{"compound": "nickel gallium telluride Ni6GaTe2", "space_group": "#107", "method": "r2SCAN", "plasma frequency [eV]": 2.76, "rms Fermi velocity [×10⁵ m/s]": 2.90, "resistivity times mean free path [×10⁻¹⁶ Ω m²]": 19.7, "lowest plasma frequency [eV]": 1.67, "highest plasma frequency [eV]": 3.17, "resistivity times mean free path along best axis [×10⁻¹⁶ Ω m²]": 15.1}
{"compound": "Y-Cu-Au compound Y6CuAu5", "space_group": "#65", "method": "r2SCAN", "plasma frequency [eV]": 4.58, "rms Fermi velocity [×10⁵ m/s]": 5.92, "resistivity times mean free path [×10⁻¹⁶ Ω m²]": 14.8, "lowest plasma frequency [eV]": 4.51, "highest plasma frequency [eV]": 4.63, "resistivity times mean free path along best axis [×10⁻¹⁶ Ω m²]": 14.5}